Formula, Space group, Theory, Result
TaNbMoP3, Amm2, PET-MAD-S 1.6 (machine-learned potential), Hill-averaged shear modulus GH 118.2 GPa; E_VRH 289.4 GPa; ν_VRH 0.224; polycrystalline longitudinal sound velocity 6.312 km/s; shear sound speed (polycrystalline) 3.766 km/s; elastic Debye temperature θD 499.2 K
CrRh2Pt3, Cm, PET-OMat-S (machine-learned potential), Hill-averaged shear modulus GH 84.67 GPa; E_VRH 226.5 GPa; maximum zone-centre vibrational frequency of the computational cell 240.3 1/cm; ν_VRH 0.338; polycrystalline longitudinal sound velocity 4.633 km/s; shear sound speed (polycrystalline) 2.294 km/s
monoclinic barium strontium calcium oxide BaSrCa4O6, No. 12, rigid-ion Morse (force field), Hill-averaged shear modulus GH 52.24 GPa; E_VRH 132.8 GPa; maximum zone-centre vibrational frequency of the computational cell 540.9 1/cm; ΔE_mix vs. P-3m1 SrCa2O3 and P-3m1 BaCa2O3 6.007 meV/atom; ν_VRH 0.272; polycrystalline longitudinal sound velocity 6.153 km/s
half-Heusler TaIrGe, -, PET-MAD-S 1.6 (machine-learned potential), Hill-averaged shear modulus GH 78.87 GPa; E_VRH 207.8 GPa; elastic modulus C11 263.9 GPa; elastic modulus C12 151.9 GPa; elastic modulus C44 99.21 GPa; ν_VRH 0.317
rhombohedral In4Al2P3SbAs2, No. 146, PET-OMAD-S (machine-learned potential), Hill-averaged shear modulus GH 27.35 GPa; E_VRH 71.18 GPa; elastic modulus C11 97.42 GPa; elastic modulus C12 45.08 GPa; elastic modulus C13 34.44 GPa; elastic modulus C33 115.0 GPa
TiNb2Ga4, I4/mmm, MACE-MPA-0 (machine-learned potential), Hill-averaged shear modulus GH 34.62 GPa; E_VRH 95.29 GPa; elastic modulus C11 198.6 GPa; elastic modulus C12 122.3 GPa; elastic modulus C13 81.10 GPa; elastic modulus C33 195.2 GPa
orthorhombic SrSbO2Cl, No. 63, LDA, Hill-averaged shear modulus GH 31.63 GPa; E_VRH 81.28 GPa; ν_VRH 0.285; polycrystalline longitudinal sound velocity 4.524 km/s; shear sound speed (polycrystalline) 2.480 km/s
monoclinic TaNb3As2P2, No. 5, SevenNet-l3i5 (machine-learned potential), Hill-averaged shear modulus GH 88.70 GPa; E_VRH 227.7 GPa; ν_VRH 0.283
monoclinic ZrMn3In6 intermetallic, No. 6, PET-OMat-S (machine-learned potential), Hill-averaged shear modulus GH 26.64 GPa; E_VRH 69.31 GPa; maximum zone-centre vibrational frequency of the computational cell 182.9 1/cm; ΔE_mix vs. P4/m Mn2In3 and P4/m Zr2In3 5.341 meV/atom; ν_VRH 0.301; polycrystalline longitudinal sound velocity 3.489 km/s
Ag2AsSe3, Imm2, PET-MAD-S 1.6 (machine-learned potential), Hill-averaged shear modulus GH 11.33 GPa; E_VRH 31.25 GPa; ν_VRH 0.379; polycrystalline longitudinal sound velocity 3.199 km/s; shear sound speed (polycrystalline) 1.414 km/s; elastic Debye temperature θD 160.9 K
hexagonal MgFe2 intermetallic, No. 194, EAM (force field), Hill-averaged shear modulus GH 56.25 GPa; E_VRH 146.8 GPa; elastic modulus C11 202.7 GPa; elastic modulus C12 88.76 GPa; elastic modulus C13 86.26 GPa; elastic modulus C33 202.2 GPa
Co4Ni8Cu, C2/m, EAM (force field), Hill-averaged shear modulus GH 77.26 GPa; E_VRH 202.2 GPa; ν_VRH 0.308; polycrystalline longitudinal sound velocity 5.601 km/s; shear sound speed (polycrystalline) 2.947 km/s; elastic Debye temperature θD 440.6 K